Computed values

Within PBE+rVV10L, ordered Sn0.1Si0.4Ge0.5 [Cm, No. 8] (+0.8% [001] uniaxial strain) (remark: doubtful: the gap is so narrow that the bands may be inverted) is found to have a hole effective mass (harmonic mean over directions) of 0.114 m₀.
ordered AgAl0.5Ga0.5Se2 [I-4, No. 82] was studied in PBEsol+D3(BJ), where its hole effective mass (harmonic mean over directions) equals 0.232 m₀, its G_Hill equals 12.47 GPa, its aggregate Young's modulus Y (VRH) equals 35.21 GPa, its C11 equals 85.31 GPa and its C12 equals 61.59 GPa.
silica [Pccn, No. 56] was studied in r2SCAN (remark: doubtful), where its hole effective mass (harmonic mean over directions) equals 2.285 m₀.
WMoTe4 [P-6m2] was studied in GLLB-SC, where its hole effective mass (harmonic mean over directions) equals 0.517 m₀.
TlAlF4 [I4/mcm] (+1.5% biaxial strain in the (110) plane) was studied in PBE, where its hole effective mass (harmonic mean over directions) equals 1.299 m₀.
ordered Sn0.5Ge0.25Si0.25N [Pmc2_1, No. 26] was studied in LDA (remark: doubtful), where its hole effective mass (harmonic mean over directions) equals 0.423 m₀.
ordered CuAl0.5Ga0.5O2 [Imm2, No. 44] was studied in PBEsol (remark: doubtful), where its hole effective mass (harmonic mean over directions) equals 2.210 m₀.
tantalum pentoxide [Cmmm, No. 65] (-3% [100] uniaxial strain) was studied in PW91 (remark: doubtful), where its hole effective mass (harmonic mean over directions) equals 2.281 m₀.
ordered NaBr0.75Cl0.25 [Pm-3m, No. 221] (under 2 GPa) was studied in LDA, where its hole effective mass (harmonic mean over directions) equals 0.906 m₀.
Within LDA, germanium difluoride [P2_12_12_1, No. 19] is found to have a hole effective mass (harmonic mean over directions) of 2.368 m₀.
Within PBEsol, the potassium lithium tin nitride KLiSnN2 [P-4m2, No. 115] (under biaxial strain of +1% in the (100) plane) (remark: doubtful) is found to have a hole effective mass (harmonic mean over directions) of 1.840 m₀.
InAl2AsP2 [Cm, No. 8] was studied in PBE, where its hole effective mass (harmonic mean over directions) equals 0.240 m₀.
2H-WSSe (under biaxial strain of +2% in the (0001) plane) was studied in PBE+D3(BJ), where its hole effective mass (harmonic mean over directions) equals 0.640 m₀, its E(ε) − E(0) equals 11.85 meV atom⁻¹ and its direction-averaged in-plane stress σ_ip (positive for tension) equals 4.949 GPa.
Within PBEsol, CaPbHfTiO6 [Pm, No. 6] (under 12 GPa) (remark: doubtful: the cells may differ in a second way, such as a distortion that only some of them made, so their differences needn't come from the stated change) is found to have a hole effective mass (harmonic mean over directions) of 0.793 m₀.
ordered PbCd2Se1.5Te1.5 [P3m1, No. 156] was studied in PBEsol, where its hole effective mass (harmonic mean over directions) equals 0.322 m₀.
BeSc3PS4 [P-43m, No. 215] was studied in PBE, where its hole effective mass (harmonic mean over directions) equals 1.131 m₀, its G_Hill equals 33.81 GPa, its aggregate Young's modulus Y (VRH) equals 89.03 GPa, its C11 equals 108.2 GPa and its C12 equals 67.16 GPa.